{"formula": "solid In(acac)(Me)2", "case": "molecular crystal, space group P-1, 2 formula units per primitive cell", "xc": "PBE0-D4//rev-vdW-DF2", "remark": "the same calculation in rev-vdW-DF2 missed its lab check on differences between like compounds; melting and decomposition are ignored; this method overstates metal-organics' vapor pressures, on average over tenfold", "log10 VP (Pa, 0 °C)": 0.1, "log10 VP (Pa, 25 °C)": 1.5, "log10 VP (Pa, 50 °C)": 2.7, "log10 VP (Pa, 100 °C)": 4.5, "sublimation temperature at 1 Torr vapor pressure [K]": 311}
{"formula": "a-Si3N4 surface bearing 4.3 NH2 groups and 4.3 NH groups per nm²", "case": "MoCl5 adsorbed on a full inhibitor layer of acetic acid (bound by AcOH + NH2* → C2H3O2* + NH3; 4.3 per nm²), less one molecule per cell,, slab cell with a surface area of 1.16 nm²", "xc": "transition-state theory on r2SCAN+rVV10", "remark": "not checked against measurements; one patch of a glass that a learned potential made; the slab has a lower form; with estimated vibrations", "Ea(molecular desorption, 400 °C) in the Arrhenius rate law [eV]": 1.27, "log10(A_des / s⁻¹) for molecular desorption at 400 °C": 19.1, "log10 of the rate coefficient for molecular desorption in s⁻¹ at 250 °C": 6.8, "log10 of the rate coefficient for molecular desorption in s⁻¹ at 400 °C": 9.6, "log10 of the rate coefficient for molecular desorption in s⁻¹ at 550 °C": 11.3}
{"formula": "free-standing Hf0.5Zr0.5O2 slab (parent phase: polar orthorhombic Pca21, orientation: (001), cation layers: 12)", "case": "polar c axis, alternating Hf/Zr planes, 1 × (F⁻ added to the positive face, O → F on the negative face) per 26 Å² surface cell", "xc": "r2SCAN+rVV10", "remark": "not checked against measurements", "ECoN in cation layer 1 (numbered from the positive face of the polarization)": 5.3, "ECoN in cation layer 2 (numbered from the positive face of the polarization)": 6.9, "ECoN in cation layer 3 (numbered from the positive face of the polarization)": 6.8, "ECoN in cation layer 4 (numbered from the positive face of the polarization)": 6.8, "ECoN in cation layer 5 (numbered from the positive face of the polarization)": 6.8, "ECoN in cation layer 6 (numbered from the positive face of the polarization)": 6.8}
{"formula": "SiF4 on an otherwise clean Mo(110) surface", "case": "undissociated, 0.89 molecules/nm²", "xc": "rev-vdW-DF2", "remark": "the same calculation in r2SCAN+rVV10 missed its lab check; at best metastable, as a reacted form is lower in r2SCAN+rVV10", "adsorption energy, defined as E(adsorbate/surface) − E(surface) − E(free adsorbate) [eV]": -0.37}
{"formula": "wurtzite Al0.67Sc0.33N(0001) thin-film capacitor with its top and bottom Ta(111) electrodes shorted together", "case": "8 cation planes thick, ordered alloy with zigzag chains of the rarer cation, bcc Ta strained to fit the film, single domain, at the interface that the polarization points away from", "xc": "r2SCAN+rVV10", "remark": "not checked against measurements; the electrode is strained by up to 5.3%; an electrode reconstructed; an interface reacted", "interplanar distance from the film's interfacial cation layer to the nearest electrode plane [angstrom]": 2.41, "buckling of the first electrode layer [angstrom]": 0.06, "area-normalized Bader charge of the adjacent half-electrode [e/nm²]": 3.58, "average Bader charge per N atom in the film's outermost N layer [e]": -2.10, "maximum vertical offset Δz of the film's N from its outermost cations (positive toward the electrode) [angstrom]": 0.81}
{"formula": "face-centered cubic gold", "case": "Ru_{Au}", "xc": "RPBE", "solute local moment [μ_B]": 0.0, "total magnetization change on defect formation [μ_B]": 0.0}
{"formula": "amorphous In-Ga-Zn oxide (In:Ga:Zn = 1:3:2)", "case": "Ga atom (bonded to 4 O at 1.83 to 1.91 Å), defect-free, quenched sample 1", "xc": "HSE06 on r2SCAN geometries", "remark": "such values missed their lab check; a learned potential made the glass", "⁷¹Ga quadrupolar coupling constant C_Q [MHz]": -16.0}
{"formula": "Ag", "sg": "Fm-3m", "case": "free-standing 0.87 nm diameter [100] nanowire, 14 atoms per repeat", "xc": "PBEsol on rescaled r2SCAN geometries", "density of states at the Fermi level [states/(eV atom)]": 0.442}
{"formula": "In2O3 (space group Ia-3) with 6.25% of the In atoms replaced by Zr (1.9×10²¹ cm⁻³)", "case": "neutral dopant in a periodic supercell, site coordinated by 6 O, undoped r2SCAN lattice parameters, site symmetry 2, without SOC", "xc": "TASK on r2SCAN geometries", "remark": "the same calculation in HSE06 missed its lab check; another form is close in energy, and other methods may prefer it", "calculated Eg(doped) − Eg(undoped), taken between host-like band edges [eV]": 0.164}
{"formula": "C2H2 adsorbed on Ru(10-11)", "xc": "RPBE//rev-vdW-DF2", "remark": "the same calculation in rev-vdW-DF2 missed its lab check", "energy of adsorption (negative = exothermic) [eV]": -2.61, "E_f (vs. CH4(g), H2(g)) [eV]": 1.92}
{"formula": "amorphous HfO2 with 6.7 OH per nm²", "case": "reaction O-H* + Hf(MeCp)2Me(OMe) → O-Hf(MeCp)2(OMe)* + CH4 (Hf(MeCp)2Me(OMe) = methoxo(methyl)bis(methylcyclopentadienyl)hafnium) at a full inhibitor layer of bis(dimethylamino)dimethylsilane (bound by SiMe2(NMe2)2 + H* → SiC4H12N* + C2H7N; 1.7 per nm²), less one molecule per cell,, 1.19 nm² cell, gas at 10 Pa", "xc": "transition-state theory on rev-vdW-DF2//r2SCAN+rVV10", "remark": "not checked against measurements; a spectator ligand has slipped on or left its metal; one patch of a glass that a learned potential made; with estimated vibrations", "log10 of the site-normalized net reaction rate in s⁻¹ at 150 °C, with competing channels neglected": -11.2, "log10 of the site-normalized net reaction rate in s⁻¹ at 250 °C, with competing channels neglected": -10.0, "log10 of the site-normalized net reaction rate in s⁻¹ at 350 °C, with competing channels neglected": -9.1}
{"formula": "hexane adsorbed on α-cristobalite SiO2(101) with 4.9 single silanols per nm²", "case": "undissociated, 0.61 molecules/nm²", "xc": "RPBE-D3//r2SCAN+rVV10", "remark": "the same calculation in r2SCAN+rVV10 missed its lab check", "adsorption energy, defined as E(adsorbate/surface) − E(surface) − E(free adsorbate) [eV]": -0.45}
{"formula": "single Cu atom on freestanding 1H-MoS2 monolayer with two adjacent S vacancies in the top S layer", "xc": "rev-vdW-DF2 on r2SCAN+rVV10 geometries", "remark": "the same calculation in r2SCAN+rVV10 missed its lab check", "binding energy at the global-minimum site with respect to the free atom, positive if bound [eV]": 2.94, "transition-state energy relative to the isolated atom, for passage through the sheet [eV]": 0.86, "energy of the lowest-energy site referenced to the adatom on the pristine sheet [eV]": -1.59, "transition-state energy for passing through the sheet, relative to an adatom on the pristine sheet [eV]": 2.22}
{"formula": "wurtzite aluminum nitride", "case": "Mn_{i}", "xc": "r2SCAN with HSE06 band edges", "remark": "a lower state may be missing", "ZPL of the conduction-band-to-defect transition (initial charge state +2) [eV]": 2.99, "Franck–Condon shift for electron capture at charge +2 [eV]": 0.58, "mean phonon energy Eph for capture of an electron by the +2 charge state [meV]": 88, "lower bound to the Huang-Rhys S factor for electron capture at a centre in charge state +2": 6.6, "configuration-coordinate crossing-point barrier for electron capture by the +2 charge state [eV]": 2.49, "free-to-bound emission linewidth at 300 K (electron capture in charge state +2) [eV]": 0.55}
{"formula": "Cl-passivated Si(110)", "case": "reaction PH3(g) + Cl* → PH2* + HCl(g) (exchange with a surface group; the two bonds swap partners) at a surface Si atom, lateral cell area of 1.25 nm²", "xc": "HSE06-D3(BJ)//r2SCAN+rVV10", "remark": "not checked against measurements; includes the strain of a crowded layer", "activation energy from the adsorbed state [eV]": 3.22, "apparent activation energy (TS relative to the separated reactants) [eV]": 3.03, "reverse barrier from the adsorbed products [eV]": 2.82, "overall energy barrier including desorption (largest rise from any state to a later one) [eV]": 3.22}
{"formula": "the gas-phase ion-pair formation e⁻ + Y(NH2)3 → Y(NH2)2⁺ + NH2⁻ + e⁻", "xc": "CCSD(T)//ωB97X-D3(BJ)", "remark": "not checked against measurements", "minimum energy thermochemically required for the reaction at 0 K [eV]": 9.01}
{"formula": "gas-phase electron-impact dissociative ionization e + TeOCl2 → TeCl2⁺ + O + 2e", "xc": "ωB97M-V//ωB97X-D3(BJ)", "remark": "not checked against measurements", "minimum energy thermochemically required for the reaction at 0 K [eV]": 12.35}
{"formula": "hydrogen interstitial defect in amorphous In-Ga-Zn oxide of metal composition In:Ga:Zn = 1:1:2", "case": "162-atom model no. 5, EF = E_CBM, chemical potential from ½H2", "xc": "HISS", "remark": "a learned potential made the glass; not checked against measurements", "minimum formation energy among the sites for charge +1 [eV]": -0.63, "E_form at the most stable site (q = -1, hydride only for q = -1) [eV]": 0.44}
{"formula": "Al on In's site near the interface of amorphous HfO2 on amorphous In3GaZn2O8", "case": "6.9 Å into the amorphous In3GaZn2O8 from interface 1", "xc": "HSE", "remark": "one site in one model; shallow levels aren't counted; includes a wider rearrangement of the stack", "only stable charge state within the gap of amorphous In3GaZn2O8 [e]": 0.00}
{"formula": "one N2 molecule on free-standing monolayer 1H-MoS2 with one Mo vacancy", "case": "chemisorbed", "xc": "r2SCAN+rVV10", "remark": "one such state, which may not be the lowest", "distance dCM along the surface normal from the sheet's mid-plane to the centre of mass [angstrom]": 1.51, "radial distance of the mass center from the surface normal through the defect center [angstrom]": 0.81, "acute angle between the molecule's axis and the sheet's normal [degrees]": 53, "net molecular charge (Bader) [e]": -0.97, "d_min(N_mol–S_sheet) [angstrom]": 1.69, "d_min(N_mol–Mo_sheet) [angstrom]": 2.34}
{"formula": "Al (aluminum)", "sg": "Fm-3m", "case": "pair formed by an off-center S_Al substitutional defect and an interstitial N atom, 108-site supercell, N–S distance 4.54 Å, no shared host neighbors, N coordinated by 4 Al and S by 3 Al", "xc": "r²SCAN", "displacement of S from the ideal lattice site [angstrom]": 0.66}
{"formula": "gaseous RuI", "case": "name: ruthenium monoiodide", "xc": "B2GP-PLYP-D3(BJ)//ωB97X-D3(BJ)", "remark": "not checked against measurements", "first vertical ionization energy [eV]": 7.80, "IP_ad [eV]": 7.79, "electron affinity (adiabatic) [eV]": 1.55}
{"formula": "amorphous Ga-Zn oxide (Ga:Zn = 2:1)", "case": "O atom (bonded to 2 Ga and 1 Zn at 1.85 to 1.94 Å), defect-free, quenched sample 1", "xc": "r²SCAN", "remark": "such values missed their lab check; a learned potential made the glass", "¹⁷O NMR quadrupolar coupling parameter C_Q [MHz]": 5.71, "ηQ": 0.75}
{"formula": "LuSi (lutetium monosilicide)", "sg": "Cmcm", "case": "Lu_{i}", "xc": "r²SCAN", "remark": "this method missed its lab check on diffusion in compounds; its lowest form is Lu on Si's site plus Si interstitial", "energy barrier for migration in the a direction, Em [eV]": 0.99, "sum of defect formation energy and migration barrier along a, stoichiometric crystal at 300 °C [eV]": 7.65, "activation energy for a-axis migration, measured from the lowest-lying metastable configuration on the path [eV]": 0.87, "activation energy for migration along [010] [eV]": 1.73, "Qb (formation plus migration), stoichiometric composition at 300 °C [eV]": 8.40, "Em (∥ b) from the lowest metastable minimum on the path [eV]": 1.62}
{"formula": "amorphous InGaZnO4 cooled from the melt at 270 K/ps", "case": "Ga atom (bonded to 4 O at 1.79 to 1.89 Å), no defects, quench #7", "xc": "LAK on r2SCAN geometries", "remark": "such values missed their lab check; a learned potential made the glass", "⁷¹Ga quadrupolar coupling constant C_Q [MHz]": -20.1}
{"formula": "gas-phase dissociative electron attachment e⁻ + NtBu → (CH3)2CN + CH3⁻", "case": "parent molecule: tert-butylnitrene", "xc": "ωB97M-V//ωB97X-D3(BJ)", "remark": "not checked against measurements", "minimum energy thermochemically required for the reaction at 0 K [eV]": 0.70}
{"formula": "dissociative attachment process e + CrOF3 → F⁻ + CrOF2 in the gas phase", "xc": "r2SCAN-D4//ωB97X-D3(BJ)", "remark": "not checked against measurements", "minimum energy thermochemically required for the reaction at 0 K [eV]": 0.81}
{"formula": "reaction SnHCl2(g) + e⁻ → SnCl2⁺(g) + H⁻(g) + e⁻", "xc": "B2GP-PLYP-D3(BJ)//ωB97X-D3(BJ)", "remark": "not checked against measurements", "minimum energy thermochemically required for the reaction at 0 K [eV]": 10.35}
{"formula": "amorphous In-Ga-Zn-O (In:Ga:Zn = 1:1:4)", "case": "In atom (neighbours O at 2.01, 2.09, 2.17, 2.20 and 2.22 Å; nearest metal Zn at 2.67 Å; 4.36 Å from the defect) at an O vacancy (charge +1; the missing O was bonded to 1 Ga and 3 Zn; nearest metals Ga at 1.7 Å, Zn at 1.7 Å, Zn at 2.2 Å, Zn at 2.6 Å and Zn at 2.9 Å)", "xc": "LAK on r2SCAN geometries", "remark": "not checked against measurements; a learned potential made the glass; the isotropic part lacks core polarization; this form is never the stable one in HSE06", "Fermi contact term for ¹¹⁵In [MHz]": 31.1, "smallest-magnitude principal value of the ¹¹⁵In hyperfine tensor [MHz]": 29.9, "principal ¹¹⁵In hyperfine coupling constant of intermediate magnitude [MHz]": 30.4, "principal value of A(¹¹⁵In) with the largest magnitude [MHz]": 33.0}
{"formula": "SiH3SiH adsorbed on Ni/Si-terminated NiSi(111)", "xc": "rev-vdW-DF2", "remark": "some starts fell apart, so it may be short-lived", "shortest silicon-silicon bond from adsorbate to surface [angstrom]": 2.37, "maximum Si-H bond length within the adsorbate [angstrom]": 1.51, "d(Si–Si) in the adsorbate [angstrom]": 2.35}
{"formula": "RuAl(110) slab, initially bare, with F surface coverage of 12.0 atoms per square nanometre", "case": "removal of one surface atom as AlF3(g), A = 1.00 nm² per surface cell", "xc": "rev-vdW-DF2//r2SCAN+rVV10", "remark": "not checked against measurements; a rebuilt layer, which a real surface needn't reach; an upper bound; r2SCAN+rVV10's magnetism here may be an artefact", "lowest-energy removal cost among the sites examined, any ligands taken off the surface [eV]": 3.16}
{"formula": "ScAl7N8", "sg": "Cm", "case": "W_{i}, ordered phase of the alloy", "xc": "HSE", "remark": "a lower state may be missing; a further charge may be stable; this method missed its lab check", "max. stable charge state q [e]": 6, "lowest value of q among the stable charge states [e]": 0.00}